Rh$_3$IrB$_3$ (space group #148) by DFT (r2SCAN) -> shear modulus 71.1 GPa, Young's modulus 195 GPa, Poisson ratio 0.37, density 11.5 g/cm³, hydrostatic bulk modulus 245 GPa, universal anisotropy index 0.45
ZnCoTi(PO$_4$)$_3$ (space group #161) by r2SCAN+U -> shear modulus 52.4 GPa, Young's modulus 140 GPa, Poisson ratio 0.34, density 3.53 g/cm³, hydrostatic bulk modulus 146 GPa, universal anisotropy index 0.64